When t-phase HfO2 (P42/nmc) with 6.25% Gd (cation-site basis) and 1.56% compensating O vacancies (O-site basis) (Hf30Gd2O63 SQS supercell, one configuration, matched to the polar phase's (111) plane at +3% biaxial strain, own lowest-energy orientation) is calculated with r²SCAN+rVV10 (remark: this method missed its lab check; the tetragonal cell is distorted, and is tetragonal only on average), the orientationally averaged static dielectric constant, clamped cell is 27.5, the clamped out-of-plane static dielectric constant, with the fourfold axis tilted about 55° from the normal is 22.8, the minimum principal static dielectric constant (clamped, constant strain) is 19.2, the intermediate principal static dielectric constant (strain-clamped) is 27.3 and the largest principal static relative permittivity ε^S is 36.1.
We ran PBEsol on P21/c ZrO2 with 12.5% of the cations replaced by Gd, charge-balanced by O vacancies at 3.12% site concentration (Zr28Gd4O62 SQS supercell, one configuration, matched to the polar phase's (001) plane at 0% biaxial strain, own lowest-energy orientation) (remark: not checked against measurements) and found that its orientationally averaged static dielectric constant, clamped cell is 20.4, its out-of-plane static dielectric constant (constant strain, long axis parallel to the film normal, twofold axis perpendicular to it) is 17.5, its mean high-frequency relative permittivity is 5.16, its minimum principal static dielectric constant (clamped, constant strain) is 17.4, its intermediate principal static dielectric constant (strain-clamped) is 21.5 and its largest principal static relative permittivity ε^S is 22.3.